First-principles data

Compound  Symmetry  Case  Functional  Remark  Result
iPrOH adsorbed on hydroxylated wurtzite ZnO(0001), with 5.6 bridging OH per nm²  -  coverage 0.92 per nm², reacted: split into C3H7O (on Zn) and H (on O), 1 O-H bond opened  ωB97M-V//r2SCAN+rVV10  not checked against measurements; the slab has an unscreened polarization field; other products may be lower  reactive adsorption energy from the gas (negative if exothermic) -1.36 eV
regular oxygen atom near the interface of amorphous SiO$_{2}$ on β-phase Ga$_{2}$O$_{3}$($\bar{2}$01)  -  0.4 Å into the amorphous SiO2 from interface 1, total charge +1, reaction: O-H → H on another O, sought towards the channel's middle  r2SCAN + harmonic transition-state theory  one path at one site in one model; the reactants have a lower arrangement; only H's modes are counted, with one too many at the saddle; no tunnelling; not checked against measurements  kinetic isotope effect on the forward rate, hydrogen over deuterium (at 125 °C) 2.1; kinetic isotope effect on the forward rate, hydrogen over deuterium (at 400 °C) 1.5
hexagonal carborundum  P6$_{3}$mc  6H polytype, in tension along [2-1-10], other stresses relaxed  r2SCAN  -  distance between the Si-C neighbours that the load stretches most (at 12.5% tensile strain) 2.008 Å; distance between the Si-C neighbours that the load stretches most (at 15% tensile strain) 2.036 Å; distance between the Si-C neighbours that the load stretches most (at 17.5% tensile strain) 2.065 Å; distance between the Si-C neighbours that the load stretches most (at 20% tensile strain) 2.095 Å; distance between the Si-C neighbours that the load stretches most (at 22.5% tensile strain) 2.124 Å; distance between the Si-C neighbours that the load stretches most (at 25% tensile strain) 2.152 Å
2H-MoS2 (P63/mmc) with F on 2.08% of the S sites (7.7×10²⁰ cm⁻³)  -  bulk layered crystal, periodic array of neutral dopants, at the undoped r2SCAN+rVV10 lattice, site symmetry m, no spin-orbit coupling  TASK on r2SCAN+rVV10 geometries  not checked against measurements; another form is close in energy, and other methods may prefer it  share of the conduction band edge on F 0.5 %; spin splitting of the conduction band edge (minority minus majority) -0.011 eV
an adlayer of CO on Al/Cu-terminated θ-CuAl2(101)  -  1.41 nm² cell  rev-vdW-DF2  not checked against measurements; the surface itself rearranges; at best metastable in rev-vdW-DF2; a forced packing, past saturation  mean adsorption energy per adsorbate (negative if bound) (17.1 per nm²) -0.41 eV
SiH$_{3}$SiHSiH$_{3}$ adsorbed on the Ni/Si-terminated (111) surface of NiSi precovered with 1.3 iPr-amd per nm²  -  1.54 nm² cell, iPr-amd: N,N'-diisopropylacetamidinate  r2SCAN+rVV10//rev-vdW-DF2  the same calculation in rev-vdW-DF2 missed its lab check on clean surfaces; an adsorbed state may be short-lived  formation energy (against SiH4(g) and H2(g)) -1.08 eV
Sc-decorated Σ3(110) twist GB in bcc-Mo  -  substituting for Mo, 1.19 solute atoms per nm²  r2SCAN  the solute's site lies off the boundary plane; the solute changed the boundary's structure  shortest Sc-Mo distance 2.73 Å; Bader charge of the Sc solute 1.37 e; expansion normal to the boundary, relative to the clean one 0.03 Å
HCOOH(ads) → HCO(ads) + OH(ads) on Ru(0001) at a p-cymene precoverage of 0.6 nm⁻²  -  1.59 nm² cell, cymene: p-cymene  harmonic transition-state theory on RPBE//rev-vdW-DF2  any barrier to entering the layer is left out  log10 of the reaction probability per collision from the gas (300 °C, if the layer doesn't block it) -9.1
the aqueous cleavage of the Sn-O bond of Sn(OH)3-OSn(OH)3 (a cluster model of SnO2) by water  -  3 further explicit waters, in pure water, hydrolysis  r2SCAN-D4/SMD//B3LYP-D4  this method missed its lab check; includes the metal's uptake of water; the metal may hold too few waters; forms with a further bridge, which can be much lower, were left out  Gibbs energy of the reactant complex relative to the separated reactants (25 °C) -107.2 kJ/mol; Gibbs energy of the transition state relative to the separated reactants (Sn-O breaks, 25 °C) -60.1 kJ/mol; Gibbs energy of the product complex relative to the separated reactants (25 °C) -71.2 kJ/mol
2H-tungsten(IV) sulfide  -  carbon-carbon pair (C$_{\mathrm{S}}$–C$_{\mathrm{S}}$), 2H polytype, at the measured lattice, charge 0, D3h symmetry  RPBE  -  bond length C-C (at the defect) 1.799 Å
monoclinic hafnium(IV) oxide  P2$_{1}$/c  tungsten-carbon pair (W$_{\mathrm{Hf}}$–C$_{\mathrm{O}}$), charge +2, on the O site with 3 Hf at 2.04 to 2.14 Å  r2SCAN  -  Bader charge of Hf (one atom 3.2 Å from the defect's centre, the lower in value of 2 sorts there) 2.59 e; Bader charge of Hf (mean over 2 atoms 3.2 Å from the defect's centre, the higher in value of 2 sorts there) 2.66 e; Bader charge of O (one atom 3.3 Å from the defect's centre) -1.33 e; Bader charge of O (one atom 3.5 Å from the defect's centre) -1.35 e; Bader charge of O (one atom 3.7 Å from the defect's centre) -1.28 e; Bader charge of O (one atom 3.8 Å from the defect's centre) -1.30 e
reduced-density amorphous InGaZnO$_{4}$ (ρ = 5.24 g cm⁻³)  -  O atom (bonded to 2 In and 1 Ga; 3.15 Å from the defect) at an O vacancy (charge +2; the missing O was bonded to 1 In and 2 Ga; nearest metals Ga at 2.0 Å, In at 2.6 Å, Zn at 2.8 Å, Ga at 2.8 Å and Ga at 3.2 Å)  HSE06 on r2SCAN geometries  such values missed their lab check; a learned potential made the glass; includes a lasting rearrangement of the glass  quadrupole coupling C_Q of ¹⁷O 4.58 MHz
aluminium nitride  -  rhenium-on-aluminum substitution (Re$_{\mathrm{Al}}$), net spin 5 μB at charge -1 and 4 μB at charge -2, in a metastable form at charge -2  DD-r2SCAN  such values missed their lab check  relaxation energy (charge -1, from the geometry of charge -2) 0.86 eV; Huang Rhys factor (charge -1, from the geometry of charge -2) 39; effective phonon energy (charge -1, along the -1/-2 configuration coordinate) 18 meV; relaxation energy (charge -2, from the geometry of charge -1) 0.81 eV; Huang Rhys factor (charge -2, from the geometry of charge -1) 29; effective phonon energy (charge -2, along the -1/-2 configuration coordinate) 22 meV
tetragonal hafnium(IV) silicate  I4$_{1}$/amd  cobalt-on-hafnium substitution (Co$_{\mathrm{Hf}}$), net spin 4 μB at charge -1 and 3 μB at charge -2  HISS  a real capture probably passes through an excited state; from an extrapolated curve; such barriers missed their lab check, and real ones can be far lower  classical capture barrier from the configuration-coordinate curves (hole capture at charge -2) 0.69 eV
OH-terminated amorphous Al$_{2}$O$_{3}$ (7.2 OH nm⁻²)  -  C atom (bonded to H and 2 C; one of 5 alike) of intact adsorbed aniline, coverage 0.90 per nm²  PBEsol ΔSCF on r2SCAN+rVV10 geometries  not checked against measurements; one small patch, and a learned potential made the glass; the surface is metastable, as it has a lower form  core-level C 1s binding-energy shift (relative to C bonded to H and 2 C in gaseous aniline, a mean over 5 such atoms) 0.21 eV
the aqueous oxidation of the Si-Si bond of Si(OH)F-Si on an edge of a ten-atom cage cut from silicon and capped with H, as on a (100) face (a cluster model of silicon) by ClO⁻  -  3 further explicit waters, etchant at 1 mol/L, multistep oxidation  ωB97M-V/SMD//B3LYP-D4  this method missed its lab check; no saddle was found, so a constrained structure stands in for it  electronic energy of the first transition state relative to the separated reactants (Si-O forms) -53.5 kJ/mol